{"compound": "CF5NS2", "space_group": "#2", "method": "MACE-MPA-0+D3(BJ) (machine-learned potential)", "remark": "without LO-TO splitting", "highest zone-center phonon frequency [cm⁻¹]": 1920}